Simulation summary

* 4H-SiC (P63mc), Au on Si's site, 4H polytype, hexagonal (h) Si site, charge -1, 2 unpaired electrons, no free-carrier scattering, averaged over directions: r2SCAN + T-matrix and Boltzmann transport (remark: this method missed its lab check on dopants that give free carriers; the defect's scattering is probably a little low; leaves out scattering by the defect's spin or reorientation; the force constants are rough; sensitive to a small gap between the defect's levels) threshold defect concentration (lowering the lattice thermal conductivity at 300 K by 10%) 6.6e+17 cm⁻³, threshold defect concentration (lowering the lattice thermal conductivity at 300 K by 50%) 1.5e+19 cm⁻³